First-principles data

Ta₂Pd (space group #129) was studied in rev-vdW-DF2 (remark: doubtful: it includes the strain energy of another functional's geometry), where its formation energy equals -0.27 eV atom⁻¹.
Within rev-vdW-DF2, BaSbAsO6 (space group P312) (remark: doubtful: it includes the strain energy of another functional's geometry) is found to have a formation energy of -1.97 eV atom⁻¹.
Within BLYP, ordered Al₀.₅In₀.₅P₀.₅Sb₀.₅ (space group #8) (remark: doubtful: it includes the strain energy of another functional's geometry) is found to have a formation energy of -0.39 eV atom⁻¹.
Within HSE06, ZnAg (space group R-3m) (remark: doubtful: it includes the strain energy of another functional's geometry) is found to have a formation energy of -0.04 eV atom⁻¹. When ZnAg (phase not stated) is measured, the formation enthalpy is -14.2 kJ/mol, or -0.0737 eV/atom (298 K).
Hf₃Rh₃Ni₂B (space group #189) was studied in MACE-MPA-0 (machine-learned potential), where its formation energy equals -0.78 eV atom⁻¹.
Within PET-MAD-S 1.6 (machine-learned potential), In3GaSbPAs2 (space group Cm) is found to have a formation energy of -0.30 eV atom⁻¹.
Within r2SCAN, MgCu₃B (space group #221) is found to have a formation energy of 0.07 eV atom⁻¹.
Within PET-OMat-S (machine-learned potential), ordered SrRu₂Si₀.₅Ge₁.₅ (space group #38) is found to have a formation energy of -0.52 eV atom⁻¹.
Within PET-OMat-S+D3(BJ) (machine-learned potential), ordered Mg₀.₂₅Hg₀.₂₅Zn₀.₅Se (space group #121) is found to have a formation energy of -0.66 eV atom⁻¹.
TiW2Ga (space group P4/mmm) was studied in r2SCAN+SOC, where its formation energy equals -0.04 eV atom⁻¹.
Within r2SCAN, CaRhP (space group #194) is found to have a formation energy of -1.08 eV atom⁻¹.
Within PBEsol, Rb₂CaCdAs₂ (space group #115) is found to have a formation energy of -0.67 eV atom⁻¹.
ordered LiIn₀.₅Ga₀.₅Te₂ (space group #121) was studied in MACE-MPA-0 (machine-learned potential), where its formation energy equals -0.64 eV atom⁻¹.
Within LDA, In₂Al₂N₃Sb (space group #8) (remark: doubtful: it includes the strain energy of another functional's geometry) is found to have a formation energy of -0.34 eV atom⁻¹.
NaSnSb (space group #160) was studied in r2SCAN, where its formation energy equals -0.32 eV atom⁻¹.
Within optB88-vdW, Al2C (space group P63/mmc) is found to have a formation energy of -0.15 eV atom⁻¹.
Within OFR2, Mg₅Ni (space group #123) is found to have a formation energy of -0.03 eV atom⁻¹.
ScRhAu2 (space group P4/mmm) was studied in PBEsol, where its formation energy equals -0.72 eV atom⁻¹.
LuZr2NbO8 (space group I-4) was studied in HSE06, where its formation energy equals -3.38 eV atom⁻¹.
Within HSE06, ordered In₀.₂₅Ga₀.₂₅Al₀.₅Sb (space group #82) is found to have a formation energy of -0.26 eV atom⁻¹.
Mg₃PtGa₃Ge₂ (space group #189) was studied in r2SCAN+rVV10, where its formation energy equals -0.39 eV atom⁻¹.
Pb₂AlTaO₆ (space group #225) was studied in HSE06, where its formation energy equals -2.27 eV atom⁻¹.
Ag₃Al₂GaS₆ (space group #157) was studied in PBEsol, where its formation energy equals -0.63 eV atom⁻¹.
Within r2SCAN+rVV10, Mg₂ZnIn (space group #65) is found to have a formation energy of -0.05 eV atom⁻¹.
Within r2SCAN, Ca₃Cu₂ (space group #71) is found to have a formation energy of -0.03 eV atom⁻¹.
potassium azide (KN₃) (space group #166) was studied in LDA, where its formation energy equals -0.37 eV atom⁻¹. In the lab, KN3 (I4/mcm) shows a formation enthalpy of -0.33 kcal/mol, or -0.00358 eV/atom.
ZrW₂MoSi₈ (space group #47) was studied in r2SCAN+D3(BJ), where its formation energy equals -0.39 eV atom⁻¹.
Within PBEsol, Y4Te3Se4 (space group C2/m) is found to have a formation energy of -1.58 eV atom⁻¹.
MoRh₂Zn (space group #47) was studied in rev-vdW-DF2 (remark: doubtful: it includes the strain energy of another functional's geometry), where its formation energy equals -0.23 eV atom⁻¹.
Within PBEsol, RbKZn2Bi2 (space group P-3m1) is found to have a formation energy of -0.25 eV atom⁻¹.
Within r2SCAN, KNa₄CuO₂Se (space group #123) is found to have a formation energy of -1.27 eV atom⁻¹.
SrSbAs (space group Cmcm) was studied in HSE06 (remark: doubtful: it includes the strain energy of another functional's geometry), where its formation energy equals -0.78 eV atom⁻¹.